## BaRuIn3 (Pm-3m, no. 221), neutral missing Ru atom (VRu), 40-atom cell, from the pure elements
DFT-HSE06 results
remark: doubtful: it includes the strain energy of another functional's geometry
defect formation energy: 0.7 eV

## ordered Sn0.4Ge0.6Se0.8Te0.2 (Cm, no. 8), (010) slab, 6.1 Å film
DFT-HSE06 results
E_vac − E_VBM: 5.0 eV

## Ag5Al6 (C2/m, no. 12), (001) slab, 13.3 Å film
EAM (force field) results
surface energy per unit area: 1.1 J/m²

## MgGeNb2O8 (Cm, no. 8), substitutional Ti impurity at the Nb site (TiNb) (site 2 of 2), 1 in 8
DFT-HSE06 results
remark: doubtful: the run may have ended in a false, metastable or unconverged electronic or spin state
theoretical maximum gap around the Fermi energy: 4.686 eV
theoretical energy gap between occupied and unoccupied states: 0.000 eV
total spin magnetic moment of the cell: 0.000 Bohr magnetons
largest local spin magnetic moment μ_spin: 0.000 Bohr magnetons

## ScLaSe3 (P2_1/m, no. 11)
PBEsol+D3(BJ)-ATM results
remark: doubtful: it includes the strain energy of another functional's geometry
enthalpy of formation: -1.8 eV/atom

## SrZrPt2 (P4/mmm, no. 123)
DFT-PBEsol results
K0: 98 GPa

## CrCuAl2 (P4/mmm, no. 123), substitutional Ni impurity at the Cr site (NiCr), 1 in 8
MACE-MPA-0 (machine-learned potential) results
substitutional energy: -1.0 eV

## Au5Ag5Al2 (C2/m, no. 12), substitutional Ni impurity at the Al site (NiAl), 1 in 6
DFT-HSE06 results
remark: doubtful
substitutional energy: 1.1 eV